1. anatase titania, Co incorporated on the Ti sublattice, charge +2, spin 3/2, about C1 symmetry, nucleus: O with 1 Co at 1.83 Å and 2 Ti at 2.16 to 2.32 Å, 1.83 Å from the atom with the most spin: HSE06 (remark: a lower, rearranged state exists) Fermi contact hyperfine coupling a_iso of ¹⁷O -20.7 MHz, ¹⁷O anisotropic HFCC A_aniso (A∥ = A_iso + 2A_aniso) -43.0 MHz, oxygen-17 quadrupole coupling constant (QCC) -12.5 MHz, asymmetry parameter η 0.80, atomic spin population (Voronoi partitioning) 0.861 electrons, s-orbital spin population in the atom's PAW sphere 0.014 electrons
2. o-hafnia (Pca2_1), complex formed by a missing O atom and Sc incorporated on the Hf sublattice, charge +2, spin 1/2, on the O site with 3 Hf at a mean 2.10 Å, about C1 symmetry, nucleus: O with 4 Hf at 2.14 to 2.21 Å, 2.69 Å from the atom with the most spin: DD-PBE0 on HSE06 geometries (remark: the electron may be partly the host's own) Fermi contact hyperfine coupling a_iso of ¹⁷O -2.21 MHz, ¹⁷O anisotropic HFCC A_aniso (A∥ = A_iso + 2A_aniso) -4.06 MHz, oxygen-17 quadrupole coupling constant (QCC) -1.79 MHz, atomic spin population (Voronoi partitioning) 0.020 electrons
3. monoclinic ZrO2 (P21/c), Bi on Zr's site, charge 0, spin 1/2, about C1 symmetry, nucleus: O with 3 Zr at 2.16 to 2.24 Å and 1 Bi at 2.27 Å, 2.27 Å from the atom with the most spin: r²SCAN on HSE06 geometries (remark: this charge is never the stable one; in a test radical the isotropic part was over 25% off the all-electron value) Fermi contact hyperfine coupling a_iso of ¹⁷O -58.7 MHz, ¹⁷O anisotropic HFCC A_aniso (A∥ = A_iso + 2A_aniso) -22.1 MHz
4. wurtzite ZnO (P63mc), Ag on Zn's site next to In on Zn's site, charge +1, spin 1/2, about C1 symmetry, nucleus: O with 3 Zn at 1.93 to 1.99 Å and 1 Ag at 2.07 Å, 2.07 Å from the atom with the most spin: r²SCAN on HSE06 geometries (remark: in a test radical the isotropic part was over 25% off the all-electron value) Fermi contact hyperfine coupling a_iso of ¹⁷O -26.2 MHz, ¹⁷O anisotropic HFCC A_aniso (A∥ = A_iso + 2A_aniso) -23.9 MHz
5. α-quartz silicon dioxide (P3_221), complex formed by Zr incorporated on the Si sublattice and Sn incorporated on the Si sublattice, charge +1, spin 1/2, about C1 symmetry, nucleus: O with 1 Si at 1.61 Å and 1 Zr at 1.89 Å, 2.55 Å from the atom with the most spin: DD-PBE0 on HSE06 geometries Fermi contact hyperfine coupling a_iso of ¹⁷O -6.56 MHz, ¹⁷O anisotropic HFCC A_aniso (A∥ = A_iso + 2A_aniso) -4.54 MHz, oxygen-17 quadrupole coupling constant (QCC) -2.93 MHz, atomic spin population (Voronoi partitioning) 0.022 electrons
6. bixbyite indium(III) oxide, complex formed by F incorporated on the O sublattice and C incorporated on the O sublattice, charge 0, spin 1/2, about C1 symmetry, nucleus: O with 4 In at 2.13 to 2.22 Å, 3.42 Å from the atom with the most spin: HSE06 (remark: this charge is never the stable one) Fermi contact hyperfine coupling a_iso of ¹⁷O -10.7 MHz, ¹⁷O anisotropic HFCC A_aniso (A∥ = A_iso + 2A_aniso) -4.94 MHz, oxygen-17 quadrupole coupling constant (QCC) 1.39 MHz, asymmetry parameter η 0.40, atomic spin population (Voronoi partitioning) 0.029 electrons, s-orbital spin population in the atom's PAW sphere 0.001 electrons
7. α-aluminum oxide, Pt incorporated on the Al sublattice, charge 0, spin 1/2, about C1 symmetry, nucleus: O with 4 Al at 1.82 to 2.01 Å, 4.26 Å from the atom with the most spin: HSE06 Fermi contact hyperfine coupling a_iso of ¹⁷O -5.56 MHz, ¹⁷O anisotropic HFCC A_aniso (A∥ = A_iso + 2A_aniso) -1.16 MHz, atomic spin population (Voronoi partitioning) 0.006 electrons, s-orbital spin population in the atom's PAW sphere 0.001 electrons, l = 1 component of the spin population in the atom's PAW sphere 0.005 electrons
8. beta-gallium(III) oxide (C2/m), complex formed by interstitial Ga and Ca incorporated on the Ga sublattice, charge +1, spin 1/2, on the Ga site with 6 O at a mean 2.00 Å, about C1 symmetry, nucleus: O with 3 Ga at 1.86 to 1.99 Å, 2.96 Å from the atom with the most spin: DD-PBE0 on HSE06 geometries (remark: this charge is never the stable one) Fermi contact hyperfine coupling a_iso of ¹⁷O -87.8 MHz, ¹⁷O anisotropic HFCC A_aniso (A∥ = A_iso + 2A_aniso) -13.6 MHz, oxygen-17 quadrupole coupling constant (QCC) 5.76 MHz, atomic spin population (Voronoi partitioning) 0.088 electrons
9. HZO (Pc), complex formed by interstitial H and Y incorporated on the Hf sublattice, polar orthorhombic phase, Hf and Zr in alternate (001) planes, charge -1, spin 1/2, about C1 symmetry, nucleus: O with 1 H at 1.02 Å, 1 Hf at 2.11 Å, 1 Zr at 2.24 Å and 1 Y at 2.38 Å, 3.44 Å from the atom with the most spin: HSE06 (remark: this charge is never the stable one) Fermi contact hyperfine coupling a_iso of ¹⁷O -86.3 MHz, ¹⁷O anisotropic HFCC A_aniso (A∥ = A_iso + 2A_aniso) -11.4 MHz, oxygen-17 quadrupole coupling constant (QCC) -6.21 MHz, asymmetry parameter η 0.43, atomic spin population (Voronoi partitioning) 0.071 electrons, s-orbital spin population in the atom's PAW sphere 0.009 electrons
10. IGZO (P2/m), complex formed by W incorporated on the In sublattice and N incorporated on the O sublattice, Ga and Zn ordered in rows, charge +1, spin 1/2, on the In site with 6 O at a mean 2.19 Å and the O site with 1 Ga and 3 In at a mean 2.15 Å, about Cs symmetry, nucleus: O with 1 Zn at 2.02 Å, 1 W at 2.05 Å and 2 In at 2.19 to 2.24 Å, 2.05 Å from the atom with the most spin, mean of 2 alike: PBEsol on HSE06 geometries (remark: sensitive to the k-mesh) Fermi contact hyperfine coupling a_iso of ¹⁷O -20.6 MHz, ¹⁷O anisotropic HFCC A_aniso (A∥ = A_iso + 2A_aniso) -3.40 MHz, oxygen-17 quadrupole coupling constant (QCC) -1.20 MHz, atomic spin population (Voronoi partitioning) 0.043 electrons
11. cubic yttria (Ia-3), complex formed by F incorporated on the O sublattice and Ca incorporated on the Y sublattice, charge -1, spin 1/2, on the Y site with 6 O at a mean 2.28 Å, about C1 symmetry, nucleus: O with 4 Y at 2.21 to 2.30 Å, 4.55 Å from the atom with the most spin: r²SCAN on HSE06 geometries (remark: in a test radical the isotropic part was over 25% off the all-electron value) Fermi contact hyperfine coupling a_iso of ¹⁷O -17.8 MHz, ¹⁷O anisotropic HFCC A_aniso (A∥ = A_iso + 2A_aniso) -3.91 MHz
12. magnesia, complex formed by F incorporated on the O sublattice and F incorporated on the O sublattice, charge +1, spin 1/2, about D2h symmetry, nucleus: O with 6 Mg at 2.09 to 2.14 Å, 2.09 Å from the atom with the most spin, mean of 4 alike: r²SCAN on HSE06 geometries (remark: this charge is never the stable one; in a test radical the isotropic part was over 25% off the all-electron value) Fermi contact hyperfine coupling a_iso of ¹⁷O -79.0 MHz, ¹⁷O anisotropic HFCC A_aniso (A∥ = A_iso + 2A_aniso) -2.85 MHz